Calculated properties

compound  case  method  remark  result
α-cristobalite SiO2(101) with 4.9 single silanols per nm²  C atom (in a molecule with no bond to the surface; bonded to 3 C) of intact adsorbed benzaldehyde, coverage 0.61 per nm²  r2SCAN on r2SCAN+rVV10 geometries  -  Bader charge of C (ground state) -0.04 e; Bader charge of C (with the core hole, counting its charge) -1.25 e; adsorbate's gain of Bader electrons with the core hole (which overstates the charge transfer) 0.08
bare Ru(0001)  C atom (in C2H6N; bonded to 3 H and N; one of 2 alike) of the adsorbed product of the step SiMe3(NMe2) → SiMe3* + NMe2*, coverage 0.99 per nm²  r2SCAN on r2SCAN+rVV10 geometries  the product may have lower forms  Bader charge of C (ground state) 0.32 e; Bader charge of C (with the core hole, counting its charge) -0.77 e; adsorbate's gain of Bader electrons with the core hole (which overstates the charge transfer) 0.59; range of the initial-state C 1s shifts over the like atoms (highest less lowest) 0.12 eV